DFT results

non-crystalline Sn33.33O66.67, Br atom occupying an O site, avg. over sites
functional: HSE06
remark: this method failed its lab check; a learned potential made the glass; only 1 of 6 sites gave a value
transition level above valence band (+1/0): 2.69 eV
transition level below conduction band (+1/0): -0.39 eV
transition level above valence band (0/-1): 2.62 eV
transition level below conduction band (0/-1): -0.32 eV